Simulation summary

When MgZnSi2O6 (space group C2/c) is calculated with GGA-PBEsol, the minimum optical phonon frequency ω_min at the Γ point (imaginary modes negative) is 106.3 cm-1. We ran LDA on the (010) surface of Mg3HfTi2N6 (space group C2/m) (13.8 Å film) and found that its electron affinity is 4.11 eV.